compound	space group	theory	theoretical VBM–CBM gap [eV]
Zn3MgCa4Ge4	Imm2, No. 44	GGA-PBEsol	0.00
Mg2Sc2S3Te2	P-3m1	HSE12	2.68